Simulation summary

Task: estimate the rev-vdW-DF2 result for the reaction CH3CH2OH* → CH2CH2OH* + H* on Ir(111) precovered with 3.1 acac per nm² (1.61 nm² cell, acac: acetylacetonate) (remark: this method missed its lab check on clean surfaces' barriers; the layer has a lower arrangement that the search missed; the layer rearranges into a higher form than its reference, and a lower one may exist; the search may have missed a lower arrangement of the layer; the clean surface's cell may differ in width).
Answer: energy of the transition state less that on the clean surface, both relative to the gas 0.80 eV

Q: What does optB88-vdW on rev-vdW-DF2 geometries give for an ordered monolayer of the amine C10H6F17N (R-NH2 → RNH2*, R = 1H,1H,2H,2H-perfluorodecyl) on bare WC(0001), ending in W (2.73 molecules/nm², 1 per cell) (remark: not checked against measurements)?
A: The reaction energy per molecule (from the uncoated surface and the gas, negative if favourable) is -2.37 eV.

Task: estimate the r2SCAN meta-GGA result for the Ru-S pair (Ru on Mo's site and S on Mo's site) in Mo [Im-3m] (108-site supercell, 3.27 Å apart, on lattice sites 3.15 Å apart, sharing 4 host neighbours) (remark: this method missed its lab check on indium's pairs in Cu and Ag).
Answer: binding energy (positive if they attract) 0.337 eV

Q: What does r2SCAN on r2SCAN+rVV10 geometries give for intact adsorbed Me2S2 on adsorbate-free Cu (111) facet (adsorption density 1.14 nm⁻²) (remark: at best metastable, as a reacted form is lower)?
A: The work function with the adsorbate is 3.33 eV.

Q: What does HSE06 at r2SCAN's lattice give for F_Te-V_Cd in sphalerite-type CdTe (charge -1, Cs symmetry, local vibrational mode: the highest of 2, an asymmetric Cd-F-Cd stretch)?
A: The harmonic wavenumber (64-site cell, one k-point) is 331 cm-1.

Q: What does ωB97X-D3(BJ) give for the gas-phase oxidative addition MoCl4 + SiHCl3 → MoH(SiCl3)Cl4?
A: The reaction entropy at 298 K and 1 bar is -179.6 J/(mol K) and the zero-point contribution to the reaction enthalpy is 4.0 kJ/mol.

Q: What does HSE06 hybrid DFT give for Bi on Pb's site in rock-salt PbSe [Fm-3m] (remark: a further charge may be stable; this method missed its lab check)?
A: The highest stable charge is 1 e and the lowest stable charge is 0.00 e.

Task: estimate the transition-state theory with Eckart tunneling on PBE0-D3(BJ)//ωB97X-D3(BJ) result for the gas-phase formation of Nb(PH₂)F₄ and HF from NbF₅ and PH₃ by protonolysis (remark: the same calculation in ωB97M-V missed its lab check on rates).
Answer: log10 of the rate constant in cm³ molecule⁻¹ s⁻¹ (100 °C, high-pressure limit) -28.7, log10 of the rate constant in cm³ molecule⁻¹ s⁻¹ (200 °C, high-pressure limit) -25.4, log10 of the rate constant in cm³ molecule⁻¹ s⁻¹ (300 °C, high-pressure limit) -23.2 and log10 of the rate constant in cm³ molecule⁻¹ s⁻¹ (400 °C, high-pressure limit) -21.6

Q: What does ωB97M-V//ωB97X-D3(BJ) give for the gas-phase reaction Hf(CH3)2Cp2 + Si(OH)(OSiH3)3 → Hf(CH3)2Cp(OH) + Si(OSiH3)3(cyclo[CHCHCHCHCH]) (second reactant: a molecular model of a lone silanol; surface modeled: silica) (remark: not checked against measurements)?
A: The reaction enthalpy at 298 K is 102.6 kJ/mol, the Gibbs energy of reaction at 100 °C and 1 bar is 95.5 kJ/mol, the Gibbs energy of reaction at 200 °C and 1 bar is 93.2 kJ/mol, the Gibbs energy of reaction at 300 °C and 1 bar is 90.7 kJ/mol and the Gibbs energy of reaction at 400 °C and 1 bar is 88.1 kJ/mol.

Task: estimate the HSE06 hybrid DFT result for the Ta_Al defect in alpha-Al₂O₃ (charge +1, spin 1/2, about C1 symmetry, nucleus: O with 3 Al at 1.84 to 2.01 Å and 1 Ta at 1.99 Å, 1.99 Å from the atom with the most spin).
Answer: principal ¹⁷O hyperfine value (smallest in size) 7.28 MHz, principal ¹⁷O hyperfine value (middle in size) 7.65 MHz, principal ¹⁷O hyperfine value (largest in size) -16.2 MHz and core-polarization part of the isotropic ¹⁷O hyperfine coupling 3.94 MHz

Q: What does LAK on r2SCAN geometries give for a Ga atom (bonded to 4 O; 3.89 Å from the defect) at an O vacancy (charge +2; the missing O was bonded to 2 In and 2 Ga; nearest metals Ga at 1.7 Å, Ga at 2.2 Å, In at 2.5 Å, In at 2.9 Å and Ga at 3.1 Å) in amorphous In-Ga oxide (In:Ga = 1:5) (remark: such values missed their lab check; a learned potential made the glass; includes a lasting rearrangement of the glass)?
A: The quadrupole coupling C_Q of ⁷¹Ga is 19.5 MHz.

Q: What does HSE06 ΔSCF on r2SCAN+rVV10 geometries give for a Cl atom (in Cl3Si; bonded to Si; Cl-Si 2.06 Å; one of 2 alike) of the adsorbed product of the step Si2Cl6 → SiCl3* + SiCl3* (SiCl3 = trichlorosilyl) on bare, unpassivated (110) InP (adsorption density 0.68 nm⁻²) (remark: its lab check passed, but had no case like this; the product may have lower forms)?
A: The core-level Cl 2p3/2 binding energy (from the vacuum level of the adsorbate-free surface, calibrated to one measured line) is 204.30 eV.

Q: What does HSE06-D3(BJ) give for the band of the Si-N stretch of NH2 bonded to Si (3 modes per cell) at the reacting site before the step N-H* + RuCp2 → N-Ru(C5H5)* + CpH on β-Si₃N₄(0001) with NH₂ and NH coverages of 6.0 and 6.0 nm⁻² (cell area 1.5 nm²) (remark: not checked against measurements)?
A: The infrared intensity (per cell, field normal to the surface) is 74 km/mol.

Task: estimate the HSE06 hybrid DFT result for interstitial O near the Al₂O₃/Al₀.₂₅Ga₀.₇₅N(0001) interface (4.8 Å into the Al0.25Ga0.75N from interface 1, the Ga face, (0001), of Al0.25Ga0.75N against Al2O3, bonded to 2 Al + 2 Ga at charge +2, bonded to 3 Al at charge -2) (remark: one site in one model; includes a wider rearrangement of the stack; the defect moves or rebonds away from this site; this method missed its lab check).
Answer: transition level above valence band of Al0.25Ga0.75N (+2/0) 1.20 eV, transition level below conduction band of Al0.25Ga0.75N (+2/0) 2.52 eV, transition level above valence band of amorphous Al2O3 (+2/0) 1.41 eV, transition level below conduction band of amorphous Al2O3 (+2/0) 4.03 eV, transition level above valence band of Al0.25Ga0.75N (0/-2) 3.12 eV and transition level below conduction band of Al0.25Ga0.75N (0/-2) 0.59 eV

Task: estimate the RPBE//rev-vdW-DF2 result for decomposition of adsorbed AlH(CH₃)₂Cl to adsorbed AlH(CH₃)Cl and adsorbed CH₃ on Al/Ru-terminated RuAl(110) (remark: this method puts whole depositions too far uphill).
Answer: reaction energy (each species adsorbed separately) -0.81 eV

Q: What does G0W0@ωB97X-D3(BJ)//ωB97X-D3(BJ) give for gaseous Ir(acac)(C4H6) (name: (acetylacetonato)(butadiene)iridium) (remark: not checked against measurements)?
A: The binding energy of occupied level 1 (counted from the highest, with levels of like energy grouped) is 7.2 eV, the binding energy of occupied level 2 (counted from the highest, with levels of like energy grouped) is 7.7 eV, the binding energy of occupied level 3 (counted from the highest, with levels of like energy grouped) is 8.5 eV, the binding energy of occupied level 4 (counted from the highest, with levels of like energy grouped) is 9.3 eV, the binding energy of occupied level 5 (counted from the highest, with levels of like energy grouped) is 9.4 eV and the binding energy of occupied level 6 (counted from the highest, with levels of like energy grouped) is 11.0 eV.